DFT results

Compound, Symmetry, System, Theory, Computed energy band gap [eV]
V2IrRh, Cmmm, 1 + 1 superlattice, HSE06 hybrid DFT, 0.00